Calculated properties

Bi5SbTe2S7 (Cm) was studied in r2SCAN+D4 (remark: doubtful: it includes the strain energy of another functional's geometry), where its energy of mixing ΔE<sub>mix</sub> (reference states: Bi<sub>5</sub>SbTe<sub>9</sub> and Bi<sub>5</sub>SbS<sub>9</sub>, both in space group Cm) equals -7.417 meV atom⁻¹.

Bi<sub>5</sub>SbTe<sub>4</sub>S<sub>5</sub> (Cm) was studied in LDA (remark: doubtful: it includes the strain energy of another functional's geometry), where its energy of mixing ΔE<sub>mix</sub> (reference states: Bi<sub>5</sub>SbTe<sub>9</sub> and Bi<sub>5</sub>SbS<sub>9</sub>, both in space group Cm) equals 22.96 meV atom⁻¹.